{"compound": "ZrCl₄ on the bare (110) surface of rutile TiO₂", "system": "intact molecule, surface coverage 0.87 nm^-2", "method": "HSE06-D3//r²SCAN+rVV10", "remark": "not checked against measurements; depends on the slab's thickness; at best metastable, as a reacted form is lower in r2SCAN+rVV10", "energy of adsorption, negative when adsorption is favorable [eV]": -2.59}